Calculated properties

formula  space group  functional  remark  calculated band gap [eV]
tetragonal AgInSnS₄  I4̄, No. 82  TASK  -  2.32
VBO4  I41/amd  HSE06  -  2.39
rhombohedral SbB₃S₆  R3, No. 146  HSE06  -  3.06
LaIr4B4  P42/n  PBE  -  0.00
cubic LuAuGe  F4̄3m, No. 216  HSE06  -  0.27
orthorhombic iridium sesquisulfide  Pbcn, No. 60  r2SCAN+rVV10  -  1.09
rhombohedral K₃N₂F₉  R32, No. 155  HSE06  -  6.36
orthorhombic ordered Na₀.₅Li₀.₅BaF₃  Cmc2₁, No. 36  HSE06  -  8.18
tetragonal lead(IV) sulfide  I4/mcm, No. 140  HSE06  -  0.53
natroxalate (disodium oxalate)  -  HSE06  -  5.18
K3Au3Bi2  Cmce  HSE06  -  1.29
rhombohedral CrTiO₃  R3̄, No. 148  r2SCAN+rVV10  -  0.31
triclinic Cs₃SbS₂F₄  P1̄, No. 2  HSE06  -  2.55
YTeCl  Pmmn  an optimally tuned hybrid with spin-orbit coupling  -  2.40
orthorhombic caesium selenide  Fdd2, No. 43  HSE06  -  2.81
LaZn2Al2  I4/mmm  r2SCAN  -  0.00
rhombohedral Al₃O₃(PO₄)  R3m, No. 160  PBE  -  5.25
cubic yttrium arsenide  F4̄3m, No. 216  HSE06  -  2.28
NdRu2BeGaGe  P4mm  PBE  4f levels left out  0.00
hexagonal LiLaSbH  P6̄m2, No. 187  PBE  -  1.05
monoclinic La₂Ti₄O₁₁  C2/m, No. 12  HSE06  -  3.77
LiCuBe4  F-43m  r2SCAN  -  0.00
orthorhombic PbLuO₂F  Pnma, No. 62  HSE06  -  3.72
rhombohedral trilithium hexafluoroaluminate  R3, No. 146  HSE06  -  10.81
tetragonal BaCdO₂  I4̄2d, No. 122  PBE  -  1.61
monoclinic Tl₂Pt₃SeS₃  Cm, No. 8  HSE06  -  0.81
tetragonal Li₂PdO₂  P4̄m2, No. 115  HSE06  -  1.75
monoclinic Hf₂GeO₆  C2/c, No. 15  PBE  -  3.51
K3Au5  P-6m2  r2SCAN  -  0.00
tetragonal Tl₂HgSiS₄  I4̄2m, No. 121  HSE06  -  1.70
hexagonal La₃PtAu₂As₃  P6̄m2, No. 187  r2SCAN  -  0.00
tetragonal Pt₂SeBr₂  I4₁/amd, No. 141  HSE06  -  2.05